At the one-shot HSE06 on r2SCAN+rVV10 orbitals and geometries level, a free-standing Hf$_{0.5}$Zr$_{0.5}$O$_2$ slab (parent phase: monoclinic P21/c, orientation: (011), cation layers: 8) (alternately stacked hafnium and zirconium planes, uncoated) (remark: not checked against measurements; the k-mesh can miss a band edge) shows an ionisation energy I (mean of top and bottom faces) of 7.04 eV, a mean electron affinity of the two faces of 1.65 eV and a calculated energy gap (counting any surface states) of 5.40 eV.
At the r2SCAN+rVV10 level, a free-standing HfO$_2$ slab (parent phase: polar orthorhombic Pca21, orientation: (111), cation layers: 8) (polar axis [001], adsorbed species: OH⁻ (positive face) and H⁺ (negative face), 1 each per 45 Å²) (remark: the same calculation in HSE06 missed its lab check; sensitive to the arrangement of H; the k-mesh can miss a band edge) shows a bulk-referenced IP on the positive side of the polarization of 7.13 eV and an ionization energy (IE) from the bulk VBM at the face with negative polarization charge of 6.42 eV.
At the one-shot HSE06 on r2SCAN+rVV10 orbitals and geometries level, a free-standing ZrO$_2$ slab (parent phase: monoclinic P21/c, orientation: ($\bar{1}$01), cation layers: 12) (before adsorption) (remark: this method missed its lab check; the k-mesh can miss a band edge) shows a bulk-referenced ionization potential (average of the two surfaces) of 7.27 eV.
At the one-shot HSE06 on r2SCAN+rVV10 orbitals and geometries level, a freestanding (100)-oriented film of rocksalt GaN (Fm-3m, 8 cation layers thick) (before adsorption) (remark: this method missed its lab check; the k-mesh can miss a band edge) shows a bulk-referenced ionization potential (average of the two surfaces) of 5.35 eV.
At the r2SCAN+rVV10 level, free-standing wz-ZnO(11$\bar{2}$0) (bulk space group P6_3mc, thickness of 10 cation layers) (with 1 adsorbed NH$_3$ per face in a 29 Å² surface unit cell) (remark: not checked against measurements; sensitive to the arrangement of H; the k-mesh can miss a band edge) shows an ionisation energy I (mean of top and bottom faces) of 4.33 eV, a mean electron affinity of the two faces of 2.84 eV and a calculated energy gap (counting any surface states) of 1.49 eV.
At the r2SCAN+rVV10 level, a free-standing ZrO$_2$ slab (parent phase: polar orthorhombic Pca21, orientation: (001), cation layers: 6) (polar axis c, 1×2 cell, with 2 × (OH⁻ added on the positive face and H⁺ added on the negative face), doped with 1 Si for Zr per 53 Å² cell, dopants in the middle layers) (remark: not checked against measurements; sensitive to the arrangement of H; the k-mesh can miss a band edge) shows an ionization energy at the positive polar face of 6.96 eV, a VBM depth below the vacuum level of the negative polar face of 5.09 eV, a χ (P⁺ surface) of 3.67 eV, an EA (negative polar face) of 1.80 eV and a calculated energy gap (counting any surface states) of 3.29 eV.